compound, symmetry, system, theory, remark, surface energy per unit area [J m-2]
Nb2VC2(001) slab, C2/m, film thickness 11.0 Å, PET-MAD-S 1.6 (machine-learned potential), -, 2.76
ordered HgSe0.5Te0.5(100) slab, P-4m2, film thickness 11.2 Å, PET-MAD-S 1.6+D3(BJ) (machine-learned potential), -, 0.30
orthorhombic perovskite CaCrO3(001) slab, -, film thickness 5.2 Å, r2SCAN+rVV10, not the ground state; doubtful: it includes the strain energy of another functional's geometry, 1.34
ZrPtSi2(001) slab, Cmcm, film thickness 7.8 Å, MACE-MPA-0 (machine-learned potential), -, 1.50